Simulation summary

Task: estimate the DFT (r2SCAN) result for BPd2 (Pnnm, no. 58).
Answer: wavelength of the reflectance dip 620 nm and reflectance at the dip 38 %

Task: estimate the r2SCAN+rVV10 result for Ba2Ga (I4/mmm, no. 139).
Answer: wavelength of the reflectance dip 680 nm and reflectance at the dip 52 %

Task: estimate the DFT (r2SCAN) result for In2MgRh (Cmcm, no. 63).
Answer: wavelength of the reflectance dip 500 nm and reflectance at the dip 47 %

Q: What does DFT (r2SCAN) give for YPdPtSn (F-43m)?
A: The wavelength of the reflectance dip is 450 nm and the reflectance at the dip is 21 %.

Q: What does DFT (r2SCAN) give for Ca2AgGa (Amm2)?
A: The wavelength of the reflectance dip is 400 nm and the reflectance at the dip is 48 %.

Task: estimate the DFT (r2SCAN) result for CLaSnY2 (P4/mmm, no. 123).
Answer: wavelength of the reflectance dip 460 nm and reflectance at the dip 39 %

Q: What does DFT (r2SCAN) give for Hf3CP2 (P-3m1)?
A: The wavelength of the reflectance dip is 540 nm and the reflectance at the dip is 34 %.

Q: What does DFT (r2SCAN) give for AuBi (Cmcm, no. 63)?
A: The wavelength of the reflectance dip is 490 nm and the reflectance at the dip is 62 %.